PBEsol+D3 run on Mg3In2O6 [R3m, no. 160] (remark: doubtful) finished: directional harmonic mean hole mass ⟨1/m_h*⟩⁻¹ = 2.529 mₑ
r²SCAN run on TiRhP [F-43m] finished: directional harmonic mean hole mass ⟨1/m_h*⟩⁻¹ = 0.559 mₑ
DFT-LDA run on YBiO4 [P2/c, no. 13] finished: directional harmonic mean hole mass ⟨1/m_h*⟩⁻¹ = 2.319 mₑ
GGA-PBEsol run on Mg2Cd2SSe3 [P3m1, no. 156] finished: directional harmonic mean hole mass ⟨1/m_h*⟩⁻¹ = 0.386 mₑ, Voigt–Reuss–Hill shear modulus = 15.23 GPa, Hill-averaged Young's modulus = 41.61 GPa, stiffness matrix element C11 = 73.63 GPa, stiffness matrix element C12 = 44.19 GPa
r²SCAN run on Na4AuI2Cl [P2/m, no. 10] finished: directional harmonic mean hole mass ⟨1/m_h*⟩⁻¹ = 0.828 mₑ
r2SCAN+D3(BJ) run on SiGe3N4 [Pm, no. 6] finished: directional harmonic mean hole mass ⟨1/m_h*⟩⁻¹ = 0.353 mₑ, highest phonon frequency at q = 0 for the cell used in the calculation = 944.2 cm^-1, ΔH_mix relative to SiN (Pnnm) and GeN (Pnnm) = 1.559 meV/atom
r²SCAN run on Li3YSc2S3Te3 [P31m, no. 157] finished: directional harmonic mean hole mass ⟨1/m_h*⟩⁻¹ = 0.365 mₑ, highest phonon frequency at q = 0 for the cell used in the calculation = 386.8 cm^-1, ΔH_mix relative to LiYSTe (P3m1) and LiScSTe (P3m1) = 4.925 meV/atom
r2SCAN+D3(BJ) run on Li2YScI8 [C2/m, no. 12] (remark: doubtful) finished: directional harmonic mean hole mass ⟨1/m_h*⟩⁻¹ = 0.954 mₑ
r²SCAN run on InGa5P3As3 [P3m1, no. 156] finished: directional harmonic mean hole mass ⟨1/m_h*⟩⁻¹ = 0.259 mₑ
HISS run on In5GaAs2P2Sb2 [C2, no. 5] finished: directional harmonic mean hole mass ⟨1/m_h*⟩⁻¹ = 0.129 mₑ, ΔH_mix relative to In5GaP4Sb2 (C222) and In5GaAs4Sb2 (C222) = 0.506 meV/atom
GGA-PBEsol run on InGa3Al2P2As4 [P1, no. 1] finished: directional harmonic mean hole mass ⟨1/m_h*⟩⁻¹ = 0.171 mₑ, Voigt–Reuss–Hill shear modulus = 40.84 GPa, Hill-averaged Young's modulus = 103.1 GPa, highest phonon frequency at q = 0 for the cell used in the calculation = 421.7 cm^-1, ΔH_mix relative to Ga2AlPAs2 (Cm) and In2AlPAs2 (Cm) = 8.262 meV/atom, isotropic Poisson ratio (VRH) = 0.262
PBEsol+D3 run on Na2CaCd2Te4 [C2/m, no. 12] finished: directional harmonic mean hole mass ⟨1/m_h*⟩⁻¹ = 0.436 mₑ